Calculated properties

Ta2RhZn (space group No. 129) was studied in DFT-r2SCAN, where its computed energy gap equals 0.00 eV.